{"formula": "CuSm2RbSe4", "sg": "No. 63", "xc": "HSE06", "remark": "4f levels left out", "theoretical minimum direct energy gap [eV]": 1.76}